DFT results

Task: estimate the LAK with a full core hole on r²SCAN geometries result for an O atom (of a hydroxyl; neighbours In at 2.11 Å (which has 6 O), In at 2.14 Å (6 O); H at 0.980 Å; 0.98 Å from the defect) at interstitial H (charge +1; as a hydroxyl; nearest metals In at 2.6 Å, Zn at 2.6 Å, In at 2.6 Å, Ga at 2.7 Å and Zn at 2.9 Å) in melt-quenched amorphous InGaZnO4 (quench rate 3 K/ps) (remark: such values missed their lab check; a learned potential made the glass; includes a lasting rearrangement of the glass).
Answer: O K-edge XAS onset shift vs. the same atom in the defect-free structure 1.81 eV and centre-of-gravity shift of the O K-edge absorption spectrum with respect to the same atom in the defect-free cell 0.99 eV